Calculated properties

| crystal | space group | method | shear modulus μ [GPa] | tensile modulus [GPa] | experiment |
|---|---|---|---|---|---|
| RbLi6SbO6 | R-3m | r2SCAN | 62 | 154 | - |
| La7Ni4S8Se8Sr | Cm | r2SCAN | 32 | 83 | - |
| β-beryllium dihydroxide | - | r2SCAN | 39 | 97 | - |
| PrBiHf2O7 | P21 | r2SCAN | 67 | 169 | - |
| WSe2 | P-6m2 | r2SCAN+rVV10 | 35 | 86 | WSe2 (P63/mmc): Young's modulus = 258.6 GPa (monolayer) |
| LaSr2Te2Zn | P-3m1 | r2SCAN | 19 | 47 | - |
| HfO6Ta3 | R-3 | r2SCAN | 73 | 189 | - |
| Se2TeZr3 | P-62m | r2SCAN | 69 | 173 | - |
| perovskite praseodymium scandium oxide | - | r2SCAN | 88 | 225 | - |
| Cu3Hf2NaO6 | C2/m | r2SCAN | 40 | 107 | - |
| PbPdTi | Pnma | PBEsol | 38 | 103 | - |
| NbSe3Tl | P212121 | r2SCAN+rVV10 | 18 | 46.1 | - |